formula & space group & case & method & remark & defect formation energy [eV] \\
\hline
tetragonal Cs2SrMgBi2 & P-4m2 & neutral bismuth self-interstitial, vs. pure elements, 24 atoms/cell & WC & doubtful: it includes the strain energy of another functional's geometry & 0.72 \\
PdSnS & Pca21 & neutral S-on-Pd antisite, 24-atom cell, from the pure elements & DFT-HSE06 & doubtful: it includes the strain energy of another functional's geometry & 1.49 \\
tetragonal Zr3Pd2Zn & P4mm & neutral palladium-site vacancy (13-fold site), vs. pure elements, 24 atoms/cell & r2SCAN+SOC & - & 2.04 \\
rhombohedral LiSc2BiO6 & R3 & neutral scandium-site vacancy (site 2 of 2), vs. pure elements, 40 atoms/cell & MACE-MPA-0+D3(BJ) (machine-learned potential) & - & 12.48 \\